Q: What does DD-PBE0 on HSE06 geometries give for an interstitial iron atom in wurtzite GaN (charge +3, spin 5/2, about C3v symmetry, nucleus: Ga with 4 N at 1.84 to 2.15 Å and 1 Fe at 2.43 Å, 2.43 Å from the atom with the most spin, mean of 3 alike)?
A: The ⁶⁹Ga nuclear quadrupole coupling eQV_zz/h is -53.6 MHz and the Voronoi spin population of the atom is -0.004 electrons.

Q: What does r2SCAN on HSE06 geometries give for a defect pair of a gallium vacancy defect and fluorine at the oxygen position in β-Ga2O3 in C2/m (charge 0, spin 1, on the Ga site with 4 O at a mean 1.84 Å and the O site with 3 Ga at a mean 1.91 Å, about C1 symmetry, nucleus: Ga with 4 O at 1.83 to 1.87 Å, 3.53 Å from the atom with the most spin)?
A: The ⁶⁹Ga nuclear quadrupole coupling eQV_zz/h is -21.1 MHz and the Voronoi spin population of the atom is -0.005 electrons.